cubic BaZrO₃ [#221], -2% strain applied along the [001] axis
functional: HSE06
calculated smallest direct gap: 4.844 eV
measured: unstrained BaZrO3 (cubic perovskite, Pm-3m): smallest direct gap 5.3 eV (Gamma-Gamma)

rock-salt CaTe [Fm-3m], +4.5% biaxial strain in the (110) plane, other dimensions held
functional: r2SCAN
energy relative to the unstrained cell: 35.19 meV/atom
mean in-plane stress, positive in tension: 3.537 GPa

cubic Y₂ZnIn [#225], (110) in-plane biaxial strain of +1%
functional: CHGNet 0.3.0 (machine-learned potential)
lowest optical phonon at the zone centre (negative if imaginary): 47.86 cm⁻¹

trigonal Ta₂Nb₄C₃N₃ [#156]
functional: r2SCAN+SOC
density of states within about 0.4 eV of the Fermi level: 0.373 states/eV per atom

PtLiZn [I4mm]
functional: PBEsol
resistivity times mean free path, ρλ (in the basal plane): 14.70 10⁻¹⁶ Ω m²
resistivity times mean free path, ρλ (along c): 9.806 10⁻¹⁶ Ω m²

monoclinic ordered AlAs₀.₂Sb₀.₈ [#8]
functional: PBEsol
mean electron effective mass: 0.32 electron masses

trigonal NbTi₃Sb₂P₂ [#156]
functional: PET-OMat-S (machine-learned potential)
elastic constant C44: 102.6 GPa
Poisson's ratio (Hill average): 0.267
longitudinal speed of sound in a polycrystal: 5.784 km/s
transverse speed of sound in a polycrystal: 3.259 km/s
elastic Debye temperature: 409.1 K

monoclinic AgPt₇Ge₂ [#8]
functional: r2SCAN
mean distance from the Ag site to its 11 nearest neighbours: 2.822 Å

monoclinic Ag₂Ga₂S₃Te [#5], (010) in-plane biaxial strain of +1.5%
functional: PET-OMat-S (machine-learned potential)
lowest optical phonon at the zone centre (negative if imaginary): 31.38 cm⁻¹

W2V2Ge3Si5 [P4mm]
functional: HSEsol
density of states within about 0.4 eV of the Fermi level: 0.253 states/eV per atom

orthorhombic LaAg₄Zn [#65]
functional: MACE-MPA-0 (machine-learned potential)
lowest optical phonon at the zone centre (negative if imaginary): 36.22 cm⁻¹

tetragonal TaNi₂Cu [#119], in the unit cell of ZrNi₂Cu
functional: PBEsol
resistivity times mean free path, ρλ (in the basal plane): 7.630 10⁻¹⁶ Ω m²
resistivity times mean free path, ρλ (along c): 39.07 10⁻¹⁶ Ω m²

Li2AcBSe4 [I-42m]
functional: r2SCAN
formation energy: -1.35 eV per atom

tetragonal ordered Mg₀.₆Zn₀.₄Te [#119]
functional: HSE06
calculated band gap: 2.62 eV

orthorhombic CuAl₃Ga₂O₈ [#44]
functional: PBEsol
volume: 9.7 Å³ per atom

Ti3S5Se [R3]
functional: BEEF-vdW
formation energy: -1.31 eV per atom

orthorhombic Fe₅As [#65]
functional: PBEsol
bulk modulus: 188 GPa

tetragonal Sr₂Ag₂SiGe [#99]
functional: r2SCAN
resistivity at 300 K: 38.2 μΩ cm

monoclinic ordered Al₁.₅In₀.₅S₃ [#8], (001) in-plane biaxial strain of +2%
functional: PBEsol
lowest optical phonon at the zone centre (negative if imaginary): 60.44 cm⁻¹
mean electronic relative permittivity: 4.486
long-wavelength refractive index (mean over directions): 2.118

trigonal ordered In₀.₅Ga₀.₅N [#156], -2% strain applied along the [0001] axis
functional: r2SCANh
volume: 13.3 Å³ per atom

tetragonal AuAgCu [#107]
functional: SOGGA11
volume: 16.0 Å³ per atom

NbCoSi [F-43m]
functional: r2SCAN
volume: 14.6 Å³ per atom

triclinic La₂YMoO₆ [#1]
functional: WC
remark: not the ground state; doubtful: it includes the strain energy of another functional's geometry
formation energy: -3.15 eV per atom

monoclinic HgBiOSe [#5]
functional: PBEsol
bulk modulus: 35 GPa